Calculated properties

HSE06 hybrid DFT predicts that the Nb2VWC3 (11-20) surface [R3m] (film thickness 4.6 Å) has a theoretical electronic band gap of 0.00 eV.
HSE06 hybrid DFT gives the Sc2PtPd (110) surface [Fm-3m] (film thickness 11.5 Å) a theoretical electronic band gap of 0.00 eV.